- clean W(110) surface, reaction Hf(NMe2)4 → C8H23HfN4* + H* (by C-H scission; Hf(NMe2)4 = tetrakis(dimethylamido)hafnium) at a full inhibitor layer of butanethiol (bound by BuSH → C4H9S* + ½ H2; 6.1 per nm²), less one molecule per cell,, 1.48 nm² cell: r²SCAN+rVV10 (remark: an unconfirmed saddle; the reference layer relaxed to a lower form) TS bond length of the reacting C–H pair 1.94 Å, TS bond length of the reacting H–W pair 1.96 Å, TS bond length of the reacting C–W pair 3.80 Å
- amorphous HfO2 film surface with an areal OH density of 6.7/nm², reaction O-H* + InCp → O-In* + CpH (InCp = (cyclopentadienyl)indium), 1.19 nm² cell, gas at 10 Pa: transition-state theory on HSE06-D3(BJ)//r²SCAN+rVV10 (remark: not checked against measurements; one patch of a glass that a learned potential made) Ea,des of the gaseous product at 250 °C (Arrhenius) 0.41 eV, log10 k_des (k_des in s⁻¹) for the gaseous product at 250 °C 12.0
- alpha-cristobalite SiO2(101) with 4.9 surface Si-H sites/nm², reaction Ru(PhEt)(Et-chd) → Ru(PhEt)* + Et-chd (with further changes of bonds; Ru(PhEt)(Et-chd) = (1-ethyl-1,4-cyclohexadiene)(ethylbenzene)ruthenium), 1.63 nm² cell, gas at 10 Pa: transition-state theory on ωB97M-V//r²SCAN+rVV10 (remark: r2SCAN+rVV10 missed its lab check on sticking probabilities; a lower path may exist; an upper limit; from a constrained structure, not a true saddle; with estimated vibrations) Arrhenius activation energy at 250 °C, relative to the adsorbed state 1.43 eV, decadic logarithm of the rate coefficient in s⁻¹ for reaction out of the adsorbed state at 250 °C -0.4, log10 of the reaction probability per surface collision at 250 °C -11.9
- pristine TiN(100), H2 adsorbed on a full inhibitor layer of butylamine (bound by BuNH2 → C4H10N* + ½ H2; 5.6 per nm²), 1.78 nm² cell: r²SCAN+rVV10 change in the cell's dipole moment on adsorption (positive if its positive end points outward) 0.00 e Å, change in work function upon adsorption 0.00 eV, ΔE_ZPE of adsorption 0.15 eV, harmonic ΔS of adsorption at 250 °C and 1 bar -115 J/(mol K)
- clean Cu(111) surface, reaction [C3H7O]* + HfCl4 → Cl* + [C3H7O]HfCl3 at a full inhibitor layer of isopropanol (bound by iPrOH → C3H7O* + ½ H2; 3.4 per nm²), 1.48 nm² cell, gas at 10 Pa: transition-state theory on optB88-vdW//r²SCAN+rVV10 (remark: not checked against measurements; an upper limit; with estimated vibrations) log10 of the reaction probability per surface collision at 250 °C 0.0
- bare Ru(0001), reaction [C6H5N]H* + NiCp2 → [C6H5N]Ni(C5H5)* + CpH (NiCp2 = bis(cyclopentadienyl)nickel) at a full inhibitor layer of aniline (bound by aniline → C6H6N* + ½ H2; 1.9 per nm²), less one molecule per cell,, 1.57 nm² cell: rev-vdW-DF2//r²SCAN+rVV10 (remark: not checked against measurements; a spectator ligand has slipped on or left its metal) reaction energy from the separated reactants to the adsorbed products -1.42 eV
- bare Rh(111), reaction Ru(tmm)(CO)3 → C7H5O3Ru* + H* (by C-H scission; Ru(tmm)(CO)3 = tricarbonyl(trimethylenemethane)ruthenium), 0.99 nm² cell: r²SCAN+rVV10 (remark: other bonds change too; r2SCAN+rVV10's magnetism here may be an artefact) dTS(C–H) of the bond cleaved in the reaction 1.59 Å, lower limit on the imaginary-mode wavenumber at the TS 786 cm-1, ΔZPE‡ relative to the separated reactants -0.21 eV
- Si(100)-2×1 fully covered by H–Si–Si–NH2 dimers with the same orientation along the row, reaction N-H* + HfCl4 → N-HfCl3* + HCl at a full inhibitor layer of butanethiol (bound by BuSH + NH2* → C4H9S* + NH3; 3.4 per nm²), less one molecule per cell,, 1.18 nm² cell: ωB97M-V//r²SCAN+rVV10 (remark: not checked against measurements; from a constrained structure, not a true saddle) ETS relative to the separated reactants 0.03 eV, activation barrier relative to the adsorbed state 1.67 eV, increase in TS energy caused by the inhibitor, relative to the uninhibited surface, each at its best site 0.55 eV
- Si0.5Ge0.5(100)-(2×1):H (1 H per dimer atom), reaction Ge-H* + RuCp2 → Ge-Ru(C5H5)* + CpH (RuCp2 = bis(cyclopentadienyl)ruthenium), 1.22 nm² cell, gas at 10 Pa: transition-state theory on r²SCAN+rVV10 (remark: this method missed its lab check on sticking probabilities; one random arrangement of the alloy; with estimated vibrations) log10 of the net rate per site in s⁻¹ at 150 °C, ignoring competing reactions -20.0, log10 of the net rate per site in s⁻¹ at 250 °C, ignoring competing reactions -15.3, log10 of the net rate per site in s⁻¹ at 350 °C, ignoring competing reactions -12.1, log10 of the net rate per site in s⁻¹ at 450 °C, ignoring competing reactions -9.8
- (0001) surface of wurtzite CoO bearing 5.7 bridging OH groups per square nanometre, representing cobalt native oxide, tetrakis(dimethylamido)hafnium adsorbed on a full inhibitor layer of 3-hexyne (bound by hexyne + H* → C6H11*; 2.8 per nm²), less one molecule per cell,, 1.40 nm² cell, gas at 10 Pa: transition-state theory on optB88-vdW//r²SCAN+rVV10 (remark: not checked against measurements; it binds more strongly between the inhibitors; rates may be too high at low temperature; this method nearly closes the oxide's gap; with estimated vibrations) log10(equilibrium coverage) of the molecularly adsorbed species at 250 °C, as a fraction of sites and with reactions neglected -4.6
- amorphous Al2O3 with 7.2 OH per nm², reaction O-H* + MoCl5 → O-MoCl4* + HCl at a full inhibitor layer of FC6H4NH2 (bound by FC6H4NH2 + OH* → C6H5NF* + H2O; 3.6 per nm²), less one molecule per cell,, 1.11 nm² cell, gas at 10 Pa: transition-state theory on rev-vdW-DF2//r²SCAN+rVV10 (remark: not checked against measurements; one patch of a glass that a learned potential made; other bonds change too; the slab has a lower form; with estimated vibrations) log10(k_−1/s⁻¹) for the reverse step at 400 °C 11.8
- Mo(110) + (2×1)-O(3-fold hollow) at θ = 1/2, reaction Hf(NMe2)4 → HfC6H18N3* + C2H6N* (Hf(NMe2)4 = tetrakis(dimethylamido)hafnium) at a full inhibitor layer of aniline (bound by aniline → C6H6N* + ½ H2; 3.9 per nm²), 1.82 nm² cell, gas at 10 Pa: transition-state theory on optB88-vdW//r²SCAN+rVV10 (remark: not checked against measurements; from a constrained structure, not a true saddle; the inhibitors move aside, over an unknown barrier; with estimated vibrations) decadic logarithm of the rate coefficient in s⁻¹ for reaction out of the adsorbed state at 250 °C -37.4
- hydroxylated m-ZrO2(-111) with 4.5 × 10¹⁴ bridging OH/cm², reaction Mo(cht)(CO)3 → Mo(cht)(CO)2* + CO (Mo(cht)(CO)3 = tricarbonyl(cycloheptatriene)molybdenum), 1.33 nm² cell: HSE06-D3(BJ)//r²SCAN+rVV10 (remark: r2SCAN+rVV10 missed its lab check on barriers; the saddle may be that of another motion) ETS relative to the separated reactants 0.70 eV
- amorphous MoO3 with 4.1 OH/nm² (model of the native oxide on Mo), reaction O-H* + Ru(EtCp)(NC4H4) → O-Ru(NC4H4)* + EtCpH (Ru(EtCp)(NC4H4) = (ethylcyclopentadienyl)(pyrrolyl)ruthenium), 1.46 nm² cell, gas at 10 Pa: transition-state theory on rev-vdW-DF2//r²SCAN+rVV10 (remark: this method missed its lab check on sticking probabilities; one patch of a glass that a learned potential made) decadic logarithm of the rate coefficient in s⁻¹ for reaction out of the adsorbed state at 250 °C -1.8
- clean Co(0001) surface, reaction Ru(tmm)(CO)3 → Ru(tmm)(CO)2* + CO* (Ru(tmm)(CO)3 = tricarbonyl(trimethylenemethane)ruthenium) at a full inhibitor layer of butanal (bound by butanal → C4H7O* + ½ H2; 6.1 per nm²), less one molecule per cell,, 1.47 nm² cell: rev-vdW-DF2//r²SCAN+rVV10 (remark: not checked against measurements; a spectator ligand has slipped on or left its metal; the inhibitors move aside, over an unknown barrier; the reference layer relaxed to a lower form) reaction energy from the separated reactants to the adsorbed products 0.74 eV
- model ruthenium native oxide, disordered RuO2 on Ru(0001), OH density 3.8 per nm², reaction MoCl5 → MoCl4* + Cl* at a full inhibitor layer of aniline (bound by aniline + OH* → C6H6N* + H2O; 3.8 per nm²), 1.57 nm² cell: r²SCAN+rVV10 (remark: not checked against measurements; its electronic state is in doubt; one patch of a glass that a learned potential made) reaction energy from the separated reactants to the adsorbed products -1.09 eV
- clean Pt(111) surface, reaction [C2H3O2]* + Ru(tmm)(CO)3 → [C2H3O2]Ru(tmm)(CO)2* + CO (Ru(tmm)(CO)3 = tricarbonyl(trimethylenemethane)ruthenium) at a full inhibitor layer of acetic acid (bound by AcOH → C2H3O2* + ½ H2; 7.2 per nm²), less one molecule per cell,, 1.67 nm² cell: r²SCAN+rVV10 (remark: an unconfirmed saddle) TS bond length of the reacting Ru–O pair 2.71 Å, TS bond length of the reacting Ru–C pair 2.70 Å
- H-covered Ru(0001) (θ = 1 ML, fcc hollow) versus amorphous HfO2 (6.7 OH per nm²), initial uptake of tetrakis(dimethylamido)hafnium with no inhibitor, precursor at 10 Pa: transition-state theory on optB88-vdW//r²SCAN+rVV10 (no better than guessing on published processes) (remark: r2SCAN+rVV10 missed its lab check on sticking probabilities; first steps on ideal surfaces, not a film's selectivity; one patch of a glass that a learned potential made; the limits are for a further step that takes 1 s or no time; this approach missed its lab check on selectivity; uptake on H-covered Ru is rough) lower-bound estimate of lg[R(H-covered Ru)/R(HfO2)], T = 150 °C -5.1, lower-bound estimate of lg[R(H-covered Ru)/R(HfO2)], T = 250 °C -6.5, lower-bound estimate of lg[R(H-covered Ru)/R(HfO2)], T = 350 °C -6.4, upper limit of log10 of the uptake rate on H-covered Ru over that on HfO2 at 150 °C -0.2, upper limit of log10 of the uptake rate on H-covered Ru over that on HfO2 at 250 °C -1.1, upper limit of log10 of the uptake rate on H-covered Ru over that on HfO2 at 350 °C -1.9
- GaN(0001), with OH on three in four of the top Ga atoms and H2O on the rest, full inhibitor layer of butanethiol (bound by BuSH + OH* → C4H9S* + H2O), 1.05 nm² cell, 2.9 molecules per nm²: rev-vdW-DF2//r²SCAN+rVV10 (remark: r2SCAN+rVV10 missed its lab check on layers' densities and losses; another form might fill its gaps; the slab has a lower form; this layer may not form) mean ΔEr per molecule -0.07 eV